* Eu1 Pt1 Sb1 in Pnma, orthorhombic: r2SCAN V_zz at the Eu nucleus -2.83 ×10²¹ V/m², electric field gradient asymmetry η at the europium nucleus 0.42, absolute value of eQV_zz/h at the europium nucleus 61.7 MHz, highest pure quadrupole resonance frequency of europium 17.9 MHz, V_zz at the Pt nucleus 9.66 ×10²¹ V/m², electric field gradient asymmetry η at the platinum nucleus 0.39
* Co3 Pt1 Sc2 in P6₃/mmc, hexagonal: r2SCAN V_zz at the Sc nucleus 0.20 ×10²¹ V/m², absolute value of eQV_zz/h at the scandium nucleus 1.05 MHz, highest pure quadrupole resonance frequency of scandium 0.224 MHz, electric field gradient asymmetry η at the cobalt nucleus 0.42
* Ba2 P1 in Cmce, orthorhombic: r²SCAN+rVV10 V_zz at the Ba nucleus 0.53 ×10²¹ V/m², electric field gradient asymmetry η at the barium nucleus 0.20, absolute value of eQV_zz/h at the barium nucleus 3.04 MHz, highest pure quadrupole resonance frequency of barium 1.53 MHz, V_zz at the P nucleus 1.01 ×10²¹ V/m², electric field gradient asymmetry η at the phosphorus nucleus 0.03
* Ba8PtAg2Au in P2/m: r2SCAN V_zz at the Pt nucleus 3.14 ×10²¹ V/m², electric field gradient asymmetry η at the platinum nucleus 0.43, V_zz at the Au nucleus 3.47 ×10²¹ V/m², electric field gradient asymmetry η at the gold nucleus 0.92
* Au1 Ga1 in I4/mcm, tetragonal: r2SCAN V_zz at the Au nucleus 38.5 ×10²¹ V/m², electric field gradient asymmetry η at the gold nucleus 0.18, absolute value of eQV_zz/h at the gold nucleus 510 MHz, highest pure quadrupole resonance frequency of gold 256 MHz
* Ba2 Pt1 Sr2 in C2/m, monoclinic: r²SCAN+rVV10 V_zz at the Pt nucleus -3.97 ×10²¹ V/m², electric field gradient asymmetry η at the platinum nucleus 0.98
* Ir1 Ni2 Sn4 in R3̄m, rhombohedral: r2SCAN V_zz at the Ir nucleus -24.4 ×10²¹ V/m², electric field gradient asymmetry η at the iridium nucleus 0.00, absolute value of eQV_zz/h at the iridium nucleus 481 MHz, highest pure quadrupole resonance frequency of iridium 240 MHz
* Ba8 Cu1 Pt3 in R3̄m, rhombohedral: r²SCAN+rVV10 V_zz at the Pt nucleus -4.62 ×10²¹ V/m², electric field gradient asymmetry η at the platinum nucleus 0.56
* Au1 Cu2 Y2 in C2/m, monoclinic: r2SCAN V_zz at the Au nucleus -18.3 ×10²¹ V/m², electric field gradient asymmetry η at the gold nucleus 0.89, absolute value of eQV_zz/h at the gold nucleus 242 MHz, highest pure quadrupole resonance frequency of gold 136 MHz
* Au1 Hf2 Zn2 in P4/mbm, tetragonal: r2SCAN V_zz at the Au nucleus 15.9 ×10²¹ V/m², electric field gradient asymmetry η at the gold nucleus 0.00
* Pt3CuB in R-3m: r2SCAN V_zz at the Pt nucleus -10.9 ×10²¹ V/m², electric field gradient asymmetry η at the platinum nucleus 0.13
* PtTi3Te6 in R-3: r2SCAN V_zz at the Pt nucleus -2.59 ×10²¹ V/m², electric field gradient asymmetry η at the platinum nucleus 0.00
* Au1 Ba4 Pt2 in I4̄2d, tetragonal: r2SCAN V_zz at the Pt nucleus -11.8 ×10²¹ V/m², electric field gradient asymmetry η at the platinum nucleus 0.51
* Ge1 Mg1 Pt2 in Cmcm, orthorhombic: r2SCAN V_zz at the Pt nucleus 16.9 ×10²¹ V/m², electric field gradient asymmetry η at the platinum nucleus 0.65
* CaPt2Cu3 in P6/mmm: r2SCAN V_zz at the Pt nucleus -9.27 ×10²¹ V/m², electric field gradient asymmetry η at the platinum nucleus 0.00
* ScTiAu4Ga2 in P4/mmm: r2SCAN V_zz at the Au nucleus -1.06 ×10²¹ V/m², electric field gradient asymmetry η at the gold nucleus 0.99, absolute value of eQV_zz/h at the gold nucleus 14.1 MHz, highest pure quadrupole resonance frequency of gold 8.12 MHz
* Al3 Co2 Pt1 Zr3 in P6̄2m, hexagonal: r2SCAN V_zz at the Pt nucleus 23.9 ×10²¹ V/m², electric field gradient asymmetry η at the platinum nucleus 0.00
* Ir1 Ti1 Zn1 in P3̄m1, trigonal: r2SCAN V_zz at the Ir nucleus 5.26 ×10²¹ V/m², electric field gradient asymmetry η at the iridium nucleus 0.00
* Hg3 Ho1 in P6₃/mmc, hexagonal: r2SCAN V_zz at the Hg nucleus -13.7 ×10²¹ V/m², electric field gradient asymmetry η at the mercury nucleus 0.99, absolute value of eQV_zz/h at the mercury nucleus 128 MHz, highest pure quadrupole resonance frequency of mercury 73.7 MHz
* Ag1 B1 Pt3 in R3̄m, rhombohedral: r2SCAN V_zz at the Pt nucleus -8.26 ×10²¹ V/m², electric field gradient asymmetry η at the platinum nucleus 0.04
* PuAuAs2 in P4/nmm: r2SCAN V_zz at the Au nucleus 1.89 ×10²¹ V/m², electric field gradient asymmetry η at the gold nucleus 0.00, absolute value of eQV_zz/h at the gold nucleus 25.0 MHz, highest pure quadrupole resonance frequency of gold 12.5 MHz
* In2 Pt1 Zr1 in Cmcm, orthorhombic: r2SCAN V_zz at the Pt nucleus 13.8 ×10²¹ V/m², electric field gradient asymmetry η at the platinum nucleus 0.62
* Mg3Pt2Al in Fd-3m: r2SCAN V_zz at the Pt nucleus -11.6 ×10²¹ V/m², electric field gradient asymmetry η at the platinum nucleus 0.00
* Ag1 Au1 Pt2 in C2/m, monoclinic: r2SCAN V_zz at the Pt nucleus -6.41 ×10²¹ V/m², electric field gradient asymmetry η at the platinum nucleus 0.10, V_zz at the Au nucleus 7.22 ×10²¹ V/m², electric field gradient asymmetry η at the gold nucleus 0.51